Simulation summary

We ran PBE0-D3(BJ) on gaseous SeH(SiH3) and found that its permanent dipole moment is 0.80 D, its E_HOMO is -7.09 eV, its theoretical ε_LUMO − ε_HOMO is 6.53 eV, its zero-point vibrational correction is 85.6 kJ mol⁻¹, its S° at T = 298 K is 287 J/(mol K) and its harmonic wavenumber of the most intense infrared absorption is 905 cm^-1.

We ran r²SCAN+rVV10 on NH2 on an otherwise clean Ti(0001) surface (molecular adsorption, coverage 0.84 nm⁻²) (remark: the slab's magnetism is unchecked; the slab's magnetism is probably much exaggerated; at best metastable, as a reacted form is lower in r2SCAN+rVV10) and found that its E_def(surface) is 0.06 eV, its deformation energy of the adsorbate is 0.01 eV, its interaction energy between the distorted adsorbate and distorted surface is -4.27 eV, its nonlocal correlation contribution to the adsorption energy (dispersion) is -0.14 eV, its ΔZPE_ads is 0.13 eV and its ω_max of the adsorbate (harmonic) is 3387 cm^-1.

We ran HSE06 ΔSCF on r²SCAN+rVV10 geometries on a C atom (in C2H6Al; bonded to 3 H and Al, and to Al of the surface) of reacted AlMe2Cl (split into C2H6Al (on Al and F) and Cl (on Al)) on AlN(0001), with three F for every four top Al atoms (coverage 1.00 per nm²) (remark: not checked against measurements; the slab has an unscreened polarization field; other products may be lower) and found that its C 1s photoelectron binding-energy shift ΔEb, taking C bonded to 3 H and Al in gaseous AlCl(CH3)2 as zero is 0.54 eV.

We ran r²SCAN+rVV10 on the ligand transfer O* + SOCl2 → O-SOCl* + Cl*, which hands Cl to a top Zr atom (originally bonded to 6 O) on pristine monoclinic ZrO2(-111) (cell area 1.33 nm²) (remark: not checked against measurements) and found that its adsorption energy before reaction (negative if bound) is -1.23 eV.

We ran PBEsol (partly with r²SCAN force constants) + T-matrix and Boltzmann transport on the point defect O_{i} in cubic boron nitride (charge state 0, defect concentration 1×10²⁰ cm⁻³, T = 300 K, within the RTA) (remark: the same calculation in r2SCAN missed its lab check; from a small supercell, whose images affect the defect strongly) and found that its vibrational frequency below which modes carry 50% of the phonon heat flux is 8.6 THz and its phonon mean free path (MFP) at which cumulative κ reaches 50% of the total is 160 nm.

We ran DD-r²SCAN on a nearest-neighbor V_{Zn}–Hf_{In} pair in InGaZnO4 (IGZO) (P2/m, monoclinic) (ordered cations, ground-state configuration in each charge state) (remark: not checked against measurements) and found that its lowest principal value of the elastic dipole tensor for q = -1, EF = E_VBM (positive = expansive) is -6.6 eV, its elastic dipole tensor, middle principal component, q = -1, EF at VBM, positive if the defect expands the lattice is -0.4 eV and its largest elastic dipole eigenvalue at charge -1, Fermi energy at the valence-band maximum (positive if the lattice expands) is 2.3 eV.

When solute Al at the Σ11 (332) [1-10] symmetric tilt boundary of a bcc Mo bicrystal (1.07 solutes per nm² of boundary) is calculated with DFT (r2SCAN) (remark: this method missed its lab check), the most negative segregation energy among the sites, from the most stable site in bulk Mo (negative = attractive) is -0.19 eV.

We ran HSE06 on r²SCAN geometries on an O atom (neighbours Ga at 1.85 Å (which has 4 O), Ga at 1.87 Å (3 O), In at 2.14 Å (6 O); 2.6 Å from the defect) at an O vacancy (charge +1; the missing O was bonded to 3 Ga; nearest metals Ga at 1.5 Å, Ga at 2.4 Å, Ga at 2.7 Å, Ga at 2.8 Å and Ga at 3.1 Å) in amorphous indium-gallium oxide (1:5 In:Ga) (remark: not checked against measurements; a learned potential made the glass; it may ionize in a larger cell; this form is never the stable one in HSE06) and found that its A_iso(¹⁷O) is -130 MHz, its principal ¹⁷O HFCC (smallest in magnitude) is -119 MHz, its ¹⁷O HFC tensor principal value of intermediate magnitude is -120 MHz and its largest-magnitude principal component of the oxygen-17 hyperfine interaction is -149 MHz.